Calculated properties

When O9Sc4Sr3 (R3) is calculated with DD-RSH-CAM with spin-orbit coupling, the theoretical band-gap energy is 6.26 eV.

When Al3NiZr2 (R-3m) is calculated with r2SCAN+rVV10, the maximum on-site magnetic moment is 0.43 Bohr magnetons, the net magnetization is 0.00 T, the Fermi-level spin polarization magnitude is 0.00 % and the lowest energy among non-FM spin configurations, referenced to FM is -11 meV per magnetic atom.

When Mg4SeTe3 (P-4m2) is calculated with DFT-HSE06, the theoretical minimum direct band gap is 3.05 eV and the theoretical E_g^SOC is 2.77 eV.

When Cu16Ge8Hg7MgS32 (Cm) is calculated with r2SCANh, the mass density is 5.31 g cm⁻³ and the decomposition energy (negative if stable) is 1 meV per atom.

When GaNbO3 (C2/m) is calculated with DFT-r2SCAN, the formation energy is -2.21 eV atom⁻¹.

We ran DFT-r2SCAN on the (010) surface plane of Ag7Cu33 (P1) and found that its surface formation energy is 1.48 J/m².

We ran DFT-r2SCAN on DyNi4P3 (P4/mmm) (remark: 4f moments left out) and found that its total magnetic moment per atom is 0.00 μB per atom.

We ran r2SCANh on Zn32O16TeSe15 (I-4) and found that its average volume per atom is 16.5 Å³ per atom.

When the (010) surface plane of BPd5 (P2_1/c) is calculated with RPA, on RPBE's structures, the E_ads^RPA(CO) is -1.17 eV.

We ran r2SCAN+rVV10 on Sr3CaTi4O12 (C2) and found that its mass density is 4.89 g cm⁻³, its decomposition energy (negative if stable) is 11 meV per atom and its cohesive energy is 6.59 eV atom⁻¹.

When the (100) surface plane of GaHf4Ni (P4/mcc) is calculated with DFT-r2SCAN, the surface formation energy is 2.05 J/m².

We ran DFT-r2SCAN on SrPd2In5 (Immm) and found that its total magnetic moment per atom is 0.00 μB per atom.